formula & system & theory & remark & ΔE$_r$ for forming the adsorbed products from the non-interacting reactants [eV] \\
\hline
clean Ru(0001) surface & reaction [C2H3O2]* + MoCl5 → Cl* + [C2H3O2]MoCl4* at a full inhibitor layer of acetic acid (bound by AcOH → C2H3O2* + ½ H2; 7.6 per nm²), less one molecule per cell,, 1.57 nm² supercell & rev-vdW-DF2//r2SCAN+rVV10 & not checked against measurements & -1.91 \\